Simulation summary

compound	symmetry	functional	volume [Å³/atom]
Y2SeS2	Immm	vdW-DF-cx	27